Computed values

Task: estimate the r²SCAN+rVV10 result for CdInAsS (space group R3m).
Answer: BTE-calculated LTC along the a axis at 300 K using r2SCAN 12.88 W m-1 K-1, κ_lat,b (300 K, BTE, r2SCAN) 12.88 W m-1 K-1, phonon thermal conductivity along the c axis at 300 K from r2SCAN Boltzmann transport calculations 12.32 W m-1 K-1, phonon mean free path at which the normalized cumulative κ_L reaches 0.5 (BTE with r2SCAN, T = 300 K) 181.1 nm, average lattice thermal conductivity κ_L at 300 K without isotope scattering (Boltzmann transport equation, r2SCAN) 12.95 W m-1 K-1 and four-phonon scattering rate of heat-carrying phonons normalized to their total rate at 300 K (Boltzmann equation, r2SCAN functional) 28.3 %

Q: What does HSE06 hybrid DFT give for Na₂Zn₂Se₃ (space group C2/c)?
A: The formation energy per atom is -1.01 eV atom⁻¹.

Q: What does HSE06 hybrid DFT give for Tl₂Nb₃Cl₉ (space group C2/m)?
A: The calculated minimum direct band gap is 1.52 eV.

Task: estimate the Ziman's formula (on r²SCAN's electron-phonon coupling, with PBEsol's spin-orbit correction) result for Sn₄P₃ (space group R3̄m).
Answer: phonon-limited TCR at 300 K (r2SCAN, including any SOC correction) 0.366 % per K